Simulation summary

CsInSe2 (C2/c) by r2SCAN+rVV10 shifted to the HSE06 gap → theoretical absorption onset relative to the band gap 0.05 eV, direct absorption edge (α = 10 μm⁻¹) 3.43 eV, direct absorption coefficient at 589 nm 0.00 per μm, ideal PCE at 0.5 μm absorber thickness (direct transitions only) 7.4 %
MgIrPdGa (F4̄3m, No. 216) by r²SCAN → ε″ (interband, 0.5 eV) 51, ε″ (interband, 0.75 eV) 37, ε″ (interband, 1 eV) 29, ε″ (interband, 1.25 eV) 20, ε″ (interband, 1.5 eV) 17, ε″ (interband, 2 eV) 12
La₂Co (C2/m, No. 12) by r²SCAN → La 5d PDOS per atom integrated over occupied states 2.3, DOS-weighted average of E − EF over occupied La 5d states -1.60 eV, La 4f PDOS per atom integrated over occupied states 0.2, DOS-weighted average of E − EF over occupied La 4f states -1.42 eV, Co 3d PDOS per atom integrated over occupied states 7.9, DOS-weighted average of E − EF over occupied Co 3d states -1.74 eV
BaSr₃Sn₂ (Pmc2₁, No. 26) by r²SCAN → electron band mass 0.22 m0